First-principles data

At the r2SCAN level, ZnIrF$_6$ (zinc iridium fluoride) (#148) (anion: F) shows an energy of hydrolysis to HF of -0.87 eV per H₂O.